First-principles data

A free-standing 0.99 nm diameter [110] nanowire of Os2Al3 (I4/mmm) (25 atoms per repeat, as Al15Os10) was studied in RPBE on rescaled r2SCAN geometries (remark: not checked against measurements; partly reconstructed from the ideal cut), where its excess energy with respect to bulk at 0 K equals 0.789 eV atom⁻¹ and its energy relative to bulk, normalised to the nominal surface area (T = 0 K) equals 2.25 J/m^2.

A Sc–Ta defect pair (Sc_Hf–Ta_Hf) in monoclinic hafnium(IV) oxide (P2_1/c) (charge +1, spin 1/2, about C1 symmetry, nucleus: Sc with 7 O at 2.05 to 2.31 Å, part of the defect, 2.19 Å from the atom with the most spin) was studied in PBEsol on HSE06 geometries (remark: transition-metal guests' couplings missed their lab check), where its isotropic ⁴⁵Sc hyperfine coupling constant A_iso equals -8.23 MHz and its axial ⁴⁵Sc HFC parameter b (A_∥ = A_iso + 2b) equals -0.25 MHz.

The band of the Hf-O stretch of OH bonded to Hf (mixed with the motion of the slab's own bonds; the higher in wavenumber of 2 such; one mode per cell) at the reacting site before the step O-Hf(C5H5)(OH)2* + H2O → O-Hf(OH)3* + CpH (earlier: HfCp(NMe2)3 binds at O-H and loses NMe2 as HNMe2, then H2O replaces the grafted group's NMe2 with OH, releasing HNMe2 (twice)) on α-cristobalite SiO2(101) surface with 4.9 single silanol groups per nm² (supercell cross-section 1.6 nm²) was studied in PBEsol, where its mean bond length ⟨r⟩ of the stretching bonds equals 1.943 angstrom.

In2O3 (Ia-3) with P on 3.12% of the In sites (9.5×10²⁰ cm⁻³) (periodic array of neutral dopants, site beside 6 O, at the undoped r2SCAN lattice, site symmetry 2, no spin-orbit coupling) was studied in r2SCAN (remark: not checked against measurements), where its ε_F − ε_c equals 1.663 eV.

A P–Y defect pair (P_Si–Y_Zr) in zircon-type ZrSiO4 (charge 0, atom: P with 4 O at 1.53 to 1.55 Å, part of the defect) was studied in PBEsol ΔSCF on r2SCAN geometries (remark: such values missed their lab check, which had only other elements), where its P 2p XPS chemical shift vs. P on the Si site (q = +1) equals -0.39 eV.

Within r2SCAN+rVV10, the band of the Ge-C stretch of CH3 bonded to Ge (one mode per cell) at the reacting site before the step CH3* + H* → CH4(g) (at two bonded surface atoms (Ge-CH3 and Ge-H)) on otherwise H-covered Si(110) (1.3 nm² cell) is found to have a wave number (harmonic) of 555 cm⁻¹ and a harmonic wavenumber ν̃ of the deuterated analogue (D instead of H) of 512 cm⁻¹.

Within r2SCAN+rVV10//rev-vdW-DF2, Ir(C2H4)2(acac) adsorbed on Ir(211) precovered with 7.7 NH per nm² (1.82 nm² cell, acac: acetylacetonate) (remark: the same calculation in rev-vdW-DF2 missed its lab check on clean surfaces; it may split as it lands; it binds differently on the clean surface) is found to have a change in adsorption energy relative to the clean surface (positive = weaker binding) of 2.15 eV.

Within one-shot HSE06 on r2SCAN+rVV10 orbitals and geometries, free-standing wz-GaN(10-10) (bulk space group P6_3mc, thickness of 6 cation layers) (dopants in the second cation layer: 1 Sc for Ga in a bare 2×1 cell of 33 Å²) (remark: not checked against measurements; the k-mesh can miss a band edge) is found to have an ionization potential (IP) at the face nearest the dopants of 6.30 eV, an ionization energy at the surface far from the dopants of 6.52 eV, an electron affinity of the surface near the dopants of 3.40 eV, an electron affinity (EA) at the face farther from the dopants of 3.62 eV and a calculated band gap (counting any surface states) of 2.90 eV.

Al substituting for Ge (Al_Ge) in rutile germanium(IV) oxide (spin-polarized, total moment 1 μB at charge state 0 and 0 μB at charge state -1) was studied in HISS (remark: this method missed its lab check), where its (-/0) CTL above the VBM equals 0.86 eV and its (-/0) CTL below the CBM equals 4.18 eV.

Ga on Ti's site in amorphous TiSi (mean over sites) was studied in RPBE on r2SCAN geometries (remark: not checked against measurements; a learned potential made the glass; some hops end in hardly any well; only 2 sites gave a value; sites were chosen for an easy hop of the host's atom), where its migration barrier into a neighboring Ti vacancy equals 0.09 eV.

A Ga atom (neighbours O at 1.84, 1.85, 1.88 and 1.89 Å; nearest metal In at 3.18 Å; 4.6 Å from the defect) at an O vacancy with one H 2.1 Å away (charge 0; as H on metal; the missing O was bonded to 3 Ga; the metals nearest to the vacant site are Ga at 1.7 Å, Ga at 2.2 Å, Ga at 2.4 Å, Ga at 3.2 Å and Ga at 3.4 Å) in amorphous In-Ga oxide (In:Ga = 1:5) was studied in HSE06 on r2SCAN geometries (remark: not checked against measurements; a learned potential made the glass; this method's Ga and In couplings were 30 to 70% too small in two measured radicals; the isotropic part lacks core polarization; this form is never the stable one in HSE06), where its Fermi contact term of the ⁶⁹Ga nucleus equals 49.7 MHz, its ⁶⁹Ga principal HFCC (smallest in magnitude) equals 47.5 MHz, its ⁶⁹Ga HFC tensor principal value of intermediate magnitude equals 48.2 MHz and its largest-magnitude principal component of the gallium-69 hyperfine interaction equals 53.5 MHz.

An O atom (bonded to 2 In and 1 Zn; 3.64 Å from the defect) at an O vacancy with one H 2.3 Å away (charge -1; as H on metal; the missing O was bonded to 2 In and 1 Ga; the metals nearest to the vacant site are Ga at 1.4 Å, In at 1.8 Å, In at 2.2 Å, Ga at 3.3 Å and Zn at 3.5 Å) in a-InGaZnO4 obtained at a quenching rate of 3 K ps⁻¹ was studied in r2SCAN (remark: such values missed their lab check; a learned potential made the glass; metals trap two of the electrons, and in HSE06 such forms are almost never as stable as charge +1), where its nuclear quadrupole coupling constant C_Q of ¹⁷O equals 4.36 MHz and its asymmetry η_Q of the quadrupole coupling tensor equals 0.78.

a single interstitial P atom in a-Ta40W35Si25 (initially placed in the largest voids and relaxed, averaged over sites) was studied in r2SCAN (remark: a learned potential made the glass), where its atoms-in-molecules (AIM) charge on P in its relaxed site equals -1.34 e, its Bader volume of P at its equilibrium site equals 16.5 Å^3, its on-site magnetic moment of phosphorus in its relaxed configuration equals 0 μB and its nearest-neighbor distance of P in the relaxed structure equals 2.40 angstrom.

Within HSE06, Mn on Ga's site next to a vacancy of Ga in wurtzite GaN (P63mc) (charge 0, spin 5/2, about Cs symmetry, nucleus: Ga with 4 N at 1.95 Å, 3.19 Å from the atom with the most spin, mean of 2 alike) (remark: may be spin-contaminated; the isotropic part lacks core polarization) is found to have a Fermi contact term for ⁶⁹Ga of 8.78 MHz and an axial hyperfine coupling constant b of ⁶⁹Ga (with A∥ = a + 2b) of 0.61 MHz.

A Zn atom (bonded to 4 O; 3.31 Å from the defect) at an O vacancy with one H 4.8 Å away (charge -1; as H on metal; the missing O was bonded to 1 In and 2 Zn; the metals nearest to the vacant site are In at 1.4 Å, Zn at 2.0 Å, Zn at 2.5 Å, Zn at 3.1 Å and Zn at 3.3 Å) in amorphous phase of In-Ga-Zn-O with 1:1:2 cation stoichiometry was studied in HSE06 on r2SCAN geometries (remark: such values missed their lab check; a learned potential made the glass; metals trap two of the electrons, and in HSE06 such forms are almost never as stable as charge +1), where its ⁶⁷Zn quadrupolar coupling constant C_Q equals 33.0 MHz.

hexafluoroacetylacetone (enol) adsorbed on fluorinated monoclinic ZrO2(-111), with 18.0 F per nm² (non-dissociative adsorption, θ = 0.75 nm⁻²) was studied in RPBE-D3//r2SCAN+rVV10 (remark: not checked against measurements; the surface is metastable, as it has a lower form; a bond of the surface opens), where its binding energy to the surface (negative if bound) equals -1.47 eV.

Within HSE06, defect complex of C_O and H near the interface of amorphous Al2O3 on amorphous InGaZnO4 (a-InGaZnO4 side of interface 2, d = 3.5 Å) (remark: one site in one model; a nearby site is lower; a lower state of another sort isn't counted; includes a wider rearrangement of the stack; an unsure charge correction; not checked against measurements) is found to have an energy required to remove the H atom to a free neutral atom at fixed defect charge +4 of 1.11 eV.

Within r2SCAN, ruthenia (RuO2) (P4_2/mnm) (rutile-type, pulled along [100] with all other stress components at zero) (remark: run without spin, though a magnetic state lies lower at the highest stress) is found to have a true stress in tension at 1% strain of 1.01 GPa, a true stress in tension at 2.5% strain of 2.73 GPa, a true stress in tension at 5% strain of 6.20 GPa, a true stress in tension at 7.5% strain of 10.5 GPa, a true stress in tension at 10% strain of 15.6 GPa and a true stress in tension at 12.5% strain of 21.2 GPa.

An O atom (bonded to 2 In and 1 Ga at 1.86 to 2.08 Å) in amorphous phase of In-Ga-Zn-O with 3:1:1 cation stoichiometry (melt-quench model no. 7, without defects) was studied in HSE06 on r2SCAN geometries (remark: such values missed their lab check; a learned potential made the glass), where its nuclear quadrupole coupling constant C_Q of ¹⁷O equals 6.46 MHz.

Within r2SCAN, Ga_Si at the C core of the 90° Shockley partial dislocation in carborundum (SiC) (F-43m) (Burgers vector 1/6⟨112⟩, line along ⟨110⟩, glide plane (111), core structure: glide set, with the double-period reconstruction, one defect per 12.3 Å of line) is found to have a nearest-neighbor distance of Ga at the dislocation core, charge state -1 of 2.01 angstrom, a Löwdin charge on Ga at the dislocation core in charge state -1 of 0.54 e, a distance of the lowest-energy site from the dislocation core centre, charge state -1 of 3.6 angstrom and a ΔV/V (Voronoi) of its most favorable site in the clean core (q = -1) of 6.6 %.

Within r2SCAN molecular dynamics, the recoil ejection of S from the surface of GaAs(100)-(2×2), ending in As-S pairs (S kicked along the outward surface normal, bonded by 2 S-Ga and 1 S-As bonds, 0.35 Å beneath the topmost atom, 1.28 nm² supercell, T = 0 K) (remark: not checked against measurements; from the kinematics of one elastic head-on hit from behind, so not a sputtering threshold) is found to have a lowest helium ion kinetic energy that can impart the threshold recoil of 17.9 eV, a lowest neon ion kinetic energy that can impart the threshold recoil of 7.45 eV, a lowest argon ion kinetic energy that can impart the threshold recoil of 7.15 eV, a lowest krypton ion kinetic energy that can impart the threshold recoil of 8.83 eV, a lowest xenon ion kinetic energy that can impart the threshold recoil of 11.2 eV and a lowest primary electron energy able to impart the threshold recoil of 94.5 keV.

Sb-site-doped InSb (F-43m) with 4.5×10²⁰ S atoms per cm³ (3.12% of that sublattice) (periodic impurity array (q = 0), undoped r2SCAN+rVV10 latt. params., w/o SOC) was studied in TASK on r2SCAN geometries (remark: not checked against measurements), where its rms electron–defect scattering matrix element of the dopant multiplied by supercell volume Ω, for q = 0.83 Å⁻¹ at 0.74 eV from the conduction band edge equals 300 eV Å³.

Within PBEsol on rescaled r2SCAN geometries, a single S atom inserted into amorphous MoN (average over simulation cells, zero-point energy not included) (remark: not checked against measurements; an unconverged hop may be higher; leaves out a cell with no converged saddle; for H in metallic glasses such barriers are mostly above the measured ones; a learned potential made the glass) is found to have an activation energy of permeability (per atom, from triplet-state S2 gas) of 2.07 eV.

Within rev-vdW-DF2, the reaction SiH3CH3* → SiH2CH3* + H* on Ru/Si-terminated CsCl-type RuSi(110) precovered with 2.1 tmm per nm² (0.97 nm² cell, tmm: trimethylenemethane) (remark: this method missed its lab check on clean surfaces' barriers; it may split as it lands) is found to have an E_TS − E_IS, with the adsorbed reactant as initial state of 0.44 eV.